At the r2SCAN+rVV10 level, fluorinated anatase TiO2(101) (F_term = 5.2 nm⁻², F_br = 5.2 nm⁻²) after exchanging 3.4 O nm⁻² for 2 F each (surface unit cell of 1.16 nm²) (remark: a rebuilt layer, which a real surface needn't reach; from a provisional projection) shows a mean ICOHP of the intact back bonds to F before the modification (lifted surface Ti bonded to 2 F of the added atoms) of -3.18 eV and a mean ICOHP of the intact back bonds to F after the modification (lifted surface Ti bonded to 2 F of the added atoms) of -2.50 eV.
At the r2SCAN+rVV10 level, a rearranged form of fluorinated α-Al2O3(1-102), with terminal F and bridging F, after replacing 1.6 O per nm² by 2 F each (surface unit cell of 1.22 nm²) (remark: a rebuilt layer, which a real surface needn't reach; from a provisional projection) shows a mean ICOHP of the intact back bonds to F before the modification (lifted surface Al bonded to 2 F of the added atoms) of -5.14 eV and a mean ICOHP of the intact back bonds to F after the modification (lifted surface Al bonded to 2 F of the added atoms) of -5.29 eV.